Calculated properties

Calculations on polar orthorhombic (Pca21) Hf0.5Zr0.5O2 with Be on 3.12% of the cation sites and compensating vacancies on 1.56% of the O sites (stress-free, one quasi-random Zr16Hf15BeO63 cell, single domain, axis 1 the long one and 3 along the polarization as counted from fluorite) with hybrid DFT (HSE06) (remark: not checked against measurements) yield a d33 of -1.4 pm/V, a d31 of -3.6 pm/V, a d32 of -2.0 pm/V, a d15 of -3.3 pm/V, a d24 of 6.7 pm/V and a piezoelectric strain coefficient d33,f of a laterally clamped film, along c of -2.99 pm/V.
Calculations on wz-Al0.75Sc0.25N containing compensating V_cation (2.08% of cation sites) and V_N (2.08% of N sites) (single-domain, fully relaxed Al35Sc12N47 supercell, one special quasi-random structure) with DFT (LDA) yield a d33 of 25.7 pm/V, a d31 of -8.5 pm/V, a d15 of -2.5 pm/V and a piezoelectric strain coefficient d33,f of a laterally clamped film, along c of 14.62 pm/V.
Calculations on polar orthorhombic ZrO2 (space group 29) with a cation-site Ce fraction of 12.5% (mechanically free, single Zr28Ce4O64 SQS, monodomain, long axis as 1, polarization as 3, sign of P taken from the fluorite reference) with DFT (r2SCAN) (remark: not checked against measurements) yield a d33 of -2.3 pm/V, a d31 of -3.5 pm/V, a d32 of -2.7 pm/V, a d15 of -3.1 pm/V, a d24 of 9.2 pm/V and a piezoelectric strain coefficient d33,f of a laterally clamped film, along c of -4.30 pm/V.
With r2SCAN+rVV10, we obtain for wurtzite AlN doped with 25% In on the cation sites, with the dopants aligned in continuous columns along the c axis (unstrained single-domain Al36In12N48 supercell) (remark: this method missed its lab check) a d33 of 5.5 pm/V, a d31 of -2.4 pm/V, a d15 of -3.8 pm/V and a piezoelectric strain coefficient d33,f of a laterally clamped film, along c of 4.03 pm/V.